First-principles data

r²SCAN + spin-orbit coupling gives holes in Ba2MgBi2 (Cmc21) (remark: The undoped crystal's own electrons and holes change the coefficient by 10 μV/K or more up to 10¹⁸ per cm³ at 600 K and up to 10¹⁹ at 900 K, and the second set's often at heavier doping and lower temperature too. Those values, of which some even have their sign reversed, hang on the gap, and on giving electrons and holes the same relaxation time. r2SCAN usually makes a gap too narrow. HSE06 gives these bands a gap of 0.47 eV) a highest power factor over relaxation time (with a coefficient of at least 100 microvolt per K, 300 K) of 4.5 ×10¹⁰ W/(m K² s). r2SCAN predicts that La2OSeF2 (P6_3/m) (temperature: 600 K) has a cubic forces at classical thermal displacements percent of harmonic of 23, a four phonon percent of heat carrying phonons scattering of 9 and a tunnelling percent of conductivity of 27. r2SCAN gives Ba2Ga6O11 (Pnnm) an electronic permittivity of 3.47, an ionic permittivity of 8.92, a refractive index of 1.86, a birefringence of 0.008, a reflectance below the gap of 0.091 and an electronic polarisability of 27.8 Å³ per formula unit. r²SCAN + spin-orbit coupling predicts that valence-band holes in Mg2Al2Te2Se3 (P-3m1) has a Seebeck coefficient at 300 K (doping 1e+18 per cm³) of 478 μV/K, a Seebeck coefficient at 300 K (doping 1e+19 per cm³) of 283 μV/K, a Seebeck coefficient at 300 K (doping 1e+20 per cm³) of 125 μV/K and a Seebeck coefficient at 300 K (doping 1e+21 per cm³) of 67 μV/K. r2SCAN predicts that ordered SrZr0.75Ti0.25O3 (P-1) has a highest polar longitudinal frequency of 732 cm-1. r2SCAN predicts that Mn2CoGe (Imm2) (temperature: 300 K) (remark: metallic, and in good metals electrons carry most of the heat; the lattice part leaves out scattering by electrons, so may be too high) has a lattice thermal conductivity (a) of 7.1 W/(m K), a lattice thermal conductivity (b) of 6.9 W/(m K) and a lattice thermal conductivity (c) of 5.3 W/(m K). r2SCAN gives HfCuSn (P6_3mc) an electron phonon coupling lambda of 0.28, a three lowest branches share of lambda of 33 %, a superconducting temperature of 0.00 K, a superconducting temperature anisotropic of 0.00 K, a Sommerfeld coefficient with phonon enhancement of 2.8 mJ/(K² mol of formula units) and a states of both spins at Fermi level of 0.31 per eV per atom. PBEsol predicts that CoPt (Pmma) has a resistivity at 300 K of 5.3 μΩ cm. Experiment gives CoPt (ordered face-centred tetragonal, P4/mmm) a resistivity of 27 μΩ cm (slowly cooled, 23 wt% Co, approximate value). r²SCAN + spin-orbit coupling predicts that Ce(SO4)2·4H2O (Fddd) (remark: The undoped crystal's own electrons and holes change the coefficient by 10 μV/K or more up to 10¹⁸ per cm³ at 900 K, and the second set's often at heavier doping and lower temperature too. Those values hang on the gap, and on giving electrons and holes the same relaxation time. r2SCAN usually makes a gap too narrow. HSE06 gives these bands a gap of 2.56 eV; The holes are so heavy that they may hop rather than move in bands, which the calculation assumes) has a undoped carriers of each sign (900 K) of 1.7e+18 per cm³. r²SCAN + spin-orbit coupling gives valence-band holes in CaZn2P2 (P-3m1) (remark: The undoped crystal's own electrons and holes change the coefficient by 10 μV/K or more up to 10¹⁸ per cm³ at 900 K, and the second set's often at heavier doping and lower temperature too. Those values hang on the gap, and on giving electrons and holes the same relaxation time. r2SCAN usually makes a gap too narrow. HSE06 gives these bands a gap of 1.51 eV) a highest power factor over relaxation time (300 K) of 7.9 ×10¹⁰ W/(m K² s), a highest power factor over relaxation time (600 K) of 25 ×10¹⁰ W/(m K² s) and a highest power factor over relaxation time (900 K) of 46 ×10¹⁰ W/(m K² s). r2SCAN predicts that Zr5CuBi3 (P6_3/mcm) has a mean on site force constant (Zr) of 133 N/m, a mean on site force constant (Cu) of 80 N/m and a mean on site force constant (Bi) of 147 N/m. HSE06 + spin-orbit coupling predicts that Au7P10I (P-31m) has a undoped Seebeck coefficient with scattering by density of states (600 K) of -693 μV/K and a undoped Seebeck coefficient with scattering by density of states (900 K) of -474 μV/K. r2SCAN gives Sr2Cu2Zn (Immm) a resistivity rise at 300 K of 0.34 % per K, a resistivity at 77 K of 5.9 μΩ cm, a resistivity of 8nm wire along best of three axes at 300 K of 24 μΩ cm, a current weighted mean free path at 300 K of 6.9 nm, a Drude lifetime at 300 K of 11 fs and an electronic thermal conductivity by Wiedemann Franz at 300 K of 27 W/(m K). r2SCAN predicts that CaHf(BO3)2 (R-3) has an isochoric specific heat at 298 K of 0.475 J/(g K). HSE06 + spin-orbit coupling gives mobile electrons in ZnSe2O5 (zinc diselenite) (Pbcn) a Seebeck coefficient at 300 K (doping 1e+18 per cm³) of -551 μV/K, a Seebeck coefficient at 300 K (doping 1e+19 per cm³) of -354 μV/K, a Seebeck coefficient at 300 K (doping 1e+20 per cm³) of -168 μV/K and a Seebeck coefficient at 300 K (doping 1e+21 per cm³) of -31 μV/K. r²SCAN+rVV10 gives NH3 (anhydrous ammonia) (P2_13) an energy above hull of 0.0 meV/atom, a cohesive energy of 3.32 eV/atom and a density of 0.97 g/cm³. As measured, it has a density of 0.817 g/cm³ (solid, 194 K). r²SCAN+rVV10 predicts that Al2Se3 (aluminium selenide) (Imm2) has an isochoric specific heat at 298 K of 0.384 J/(g K). r2SCAN predicts that BeAs2 (C2/c) (at 600 K) has a median free path (heat carriers) of 190 nm, a median speed (heat carriers) of 3.0 km/s and a median lifetime (heat carriers) of 57 ps. r²SCAN+rVV10 gives CaBiSe2F (P4/nmm) (temperature: 300 K) a median free path (heat carriers) of 9.6 nm, a median speed (heat carriers) of 1.9 km/s and a median lifetime (heat carriers) of 5.3 ps. r²SCAN + spin-orbit coupling predicts that valence-band holes in α-niobium dioxide (I4_1/a) (remark: The undoped crystal's own electrons and holes change the coefficient by 10 μV/K or more up to 10¹⁹ per cm³ at 600 K and up to 10²⁰ at 900 K, and the second set's often at heavier doping and lower temperature too. Those values, of which some even have their sign reversed, hang on the gap, and on giving electrons and holes the same relaxation time. r2SCAN usually makes a gap too narrow. HSE06 gives these bands a gap of 1.49 eV; The holes are so heavy that they may hop rather than move in bands, which the calculation assumes) has a Seebeck coefficient at 900 K (doping 1e+18 per cm³) of -205 μV/K, a Seebeck coefficient at 900 K (doping 1e+19 per cm³) of -132 μV/K, a Seebeck coefficient at 900 K (doping 1e+20 per cm³) of 327 μV/K and a Seebeck coefficient at 900 K (doping 1e+21 per cm³) of 274 μV/K. r2SCAN predicts that MgPd2Sn (Fm-3m) has a mean on site force constant (Mg) of 81 N/m, a mean on site force constant (Pd) of 59 N/m and a mean on site force constant (Sn) of 126 N/m. HSE06 + spin-orbit coupling gives mobile electrons in Pt3In7 (Im-3m) a Seebeck coefficient at 600 K (doping 1e+18 per cm³) of -3 μV/K, a Seebeck coefficient at 600 K (doping 1e+19 per cm³) of -3 μV/K, a Seebeck coefficient at 600 K (doping 1e+20 per cm³) of -2 μV/K and a Seebeck coefficient at 600 K (doping 1e+21 per cm³) of 0 μV/K. r2SCAN predicts that Zr2Pd2GaBi (I-42d) has an electronic permittivity of 20.2, an ionic permittivity of 4.18, a refractive index of 4.50, a birefringence of 0.017, a reflectance below the gap of 0.405 and an electronic polarisability of 26.1 Å³ per formula unit. HSE06 + spin-orbit coupling gives Sr2AlSiP (P2_1/m) a undoped Seebeck coefficient (600 K) of 137 μV/K and a undoped Seebeck coefficient (900 K) of 88 μV/K. r2SCAN gives TaO(PO4) (tantalum oxyphosphate) (P4/n) a nearest neighbours (P–O) of 1.53 Å and a nearest neighbours (Ta–O) of 1.81 Å. r²SCAN + spin-orbit coupling predicts that valence-band holes in KC3O5N4H (P-1) (remark: The holes are so heavy that they may hop rather than move in bands, which the calculation assumes) has a Seebeck coefficient at 600 K (doping 1e+18 per cm³) of 820 μV/K, a Seebeck coefficient at 600 K (doping 1e+19 per cm³) of 621 μV/K, a Seebeck coefficient at 600 K (doping 1e+20 per cm³) of 423 μV/K and a Seebeck coefficient at 600 K (doping 1e+21 per cm³) of 223 μV/K. r2SCAN gives W3Se2S4 (P3m1) (remark: signs depend on the cell's orientation) a second-harmonic coefficient (d33) of -4.13 pm/V, a second-harmonic coefficient (d22) of -3.12 pm/V and a second-harmonic coefficient (d31) of 2.80 pm/V. r2SCAN predicts that Zr2Pd2InSb (I-42d) has a vibrational free energy (50 K) of 27 meV/atom, a vibrational free energy (100 K) of 24 meV/atom, a vibrational free energy (200 K) of 4 meV/atom, a vibrational free energy (298 K) of -27 meV/atom, a vibrational free energy (600 K) of -166 meV/atom and a vibrational free energy (1000 K) of -410 meV/atom. r²SCAN and r²SCAN+rVV10 predicts that In3AlSb4 (P-43m) has an electronic permittivity of 13.3, an ionic permittivity of 1.88, a refractive index of 3.65, a birefringence of 0.000, a reflectance below the gap of 0.325 and an electronic polarisability of 51.0 Å³ per formula unit. r2SCAN gives LaRh2O6 (P-31m) (temperature: 300 K) a frequency below which heat is carried (50%) of 76 cm-1 and a frequency below which heat is carried (90%) of 278 cm-1. r2SCAN gives the W 4f core level of WO3 (P4/nmm) (reference: tungsten, in space group 229) a binding energy from the valence band top of 33.45 eV, a binding energy shift of 2.05 eV, an initial state part of the shift of 0.68 eV and a screening part of the shift of 1.37 eV. r2SCAN predicts that Na3Sc(BO3)2 (P2_1/c) has a highest polar longitudinal frequency of 1405 cm-1.